DFT results

Ta3Ru5 [Pbam]
functional: r²SCAN
bulk modulus B0: 276 GPa

InGaSe₃ [Cc]
functional: r²SCAN+rVV10
bulk modulus B0: 34 GPa

LiFe₂GaRh₂O₈ [P4₃2₁2]
functional: r²SCAN+U
bulk modulus B0: 184 GPa

Ge₂Si₂OS₇ [I4₁/a]
functional: r²SCAN
bulk modulus B0: 12 GPa

Mo4ReN3 [P3m1]
functional: r²SCAN
bulk modulus B0: 355 GPa

Li₂ScZrSb₈O₁₅N [C2]
functional: r²SCAN+rVV10
bulk modulus B0: 52 GPa

CaSO₄ (calcium sulfate) [Pmn2₁]
functional: r²SCAN+rVV10
bulk modulus B0: 68 GPa
lab value: CaSO4 (anhydrite, Cmcm): bulk modulus = 54.9 GPa (single crystal, 298 K, adiabatic)

Sc₂CO [R-3m]
functional: r²SCAN+rVV10
bulk modulus B0: 177 GPa

Cs₂Ga₂O(AsO₄)₂ [P-1]
functional: r²SCAN
bulk modulus B0: 29 GPa

BeSi2B2 [Pnma]
functional: r²SCAN
bulk modulus B0: 152 GPa

NaAgCo₂O₄ [P-3m1]
functional: r²SCAN+U
bulk modulus B0: 172 GPa

MnCo₃ [Cmcm]
functional: r²SCAN
bulk modulus B0: 181 GPa